AgZn7Ga4 (P-3m1), Li substituting for Ag, 1 in 4
functional: r2SCAN
density of states within about 0.4 eV of the Fermi energy: 0.261 states/eV per atom

BaMn$_2$Ge$_2$ (I4/mmm, no. 139), potassium substituting for barium, 1 in 5
functional: MACE-MPA-0 (machine-learned potential)
substitution energy E$_{sub}$: 1.47 eV

TaPtS2Se2 (Cm), sheet, 2 layers
functional: r2SCAN
remark: doubtful
workfunction: 4.81 eV

MoN (P6$_3$/mmc, no. 194), lead substituting for molybdenum (site 2 of 2), 1 in 16
functional: PBEsol
unit cell dimension a: 2.860 Å
cell parameter along the c axis: 11.42 Å
mean dopant-site bond length (CN = 6): 2.364 Å
relative change in volume per atom: 3.332 %

Sr$_2$IrZn(11$\bar{2}$0) slab (R3m, no. 160), 19.5 Å film
functional: PBEsol
density of states within about 0.2 eV of the Fermi energy: 0.647 states/eV per atom

CaZnSbH(11$\bar{2}$0) slab (R$\bar{3}$m, no. 166), 10.8 Å film
functional: TM
CBM depth below vacuum: 3.30 eV

wolframite-type GaTaO4 (P2/c), Ca substituting for Ga, 1 in 4
functional: r2SCAN
unit cell dimension a: 4.690 Å
cell parameter along the b axis: 5.655 Å
cell parameter along the c axis: 5.067 Å
mean dopant-site bond length (CN = 6): 2.248 Å
relative change in volume per atom: 5.636 %

Mn$_3$Fe$_8$Si$_5$ (Pm$\bar{3}$m, no. 221)
functional: LDA
density of states within about 0.4 eV of the Fermi energy: 0.738 states/eV per atom
spin polarisation near the Fermi level: 71.21 %
largest local spin magnetic moment μ$_{spin}$: 2.380 μ_B